an O vacancy with added H near the interface of amorphous ZrO2 on amorphous Al2O3, 5.4 Å into the amorphous ZrO2 from interface 1 by hybrid DFT (HSE06) (remark: one site in one model; a metastable level; the glass itself may hold the carrier; includes a wider rearrangement of the stack; its depth differs with its charge; this method missed its lab check) => +1/0 CTL referenced to the VBM of amorphous ZrO2 4.42 eV, 0/-1 CTL referenced to the VBM of amorphous ZrO2 4.27 eV